(110) face of silicon capped with chlorine atoms, reaction SiH4(g) + Cl* → SiH3* + HCl(g) (exchange with a surface group; the two bonds swap partners) at a surface Si atom, surface cell area 1.25 nm²; r2SCAN+rVV10 (remark: includes the strain of a crowded layer); Si-Si distance at the transition state (a bond that the reaction forms): 2.69 Å; H-Cl distance at the transition state (a bond that the reaction forms): 1.52 Å; Si-H distance at the transition state (a bond that the reaction breaks): 1.88 Å; Si-Cl distance at the transition state (a bond that the reaction breaks): 3.10 Å; lower bound on the transition state's imaginary frequency: 280 cm-1